Calculated properties

Q: What does HSE06 on r2SCAN geometries give for a Zn atom (bonded to 5 O; 3.82 Å from the defect) at an O vacancy (charge +2; the missing O was bonded to 1 Ga and 3 Zn; nearest metals Ga at 2.3 Å, Zn at 2.6 Å, Zn at 3.1 Å, Zn at 3.5 Å and Ga at 3.6 Å) in low-density a-InGaZnO4 (ρ = 5.53 g/cm³) (remark: such values missed their lab check; a learned potential made the glass)?
A: The ⁶⁷Zn quadrupole coupling constant (C_Q) is -27.9 MHz.